DFT results

C7Sn (No. 8) by r2SCAN -> D(E) averaged from about 0.2 eV below to about 0.2 eV above E_F 0.205 states/eV per atom